Simulation summary

crystal & space group & functional & formation enthalpy [eV atom⁻¹] \\
\hline
SnKN & P63mc & r2SCAN+rVV10 & -0.18 \\